cubic SrMg4La in F-43m, Zn_Mg, substituted fraction x = 1/16 | vdW-DF2 | DOS within ~0.4 eV of EF 0.849 states/eV per atom
hexagonal ordered Sc1.5Al0.5N in P63/mmc, As_N, substituted fraction x = 1/16 | SevenNet-l3i5 (machine-learned potential) | energy of substitution 2.9 eV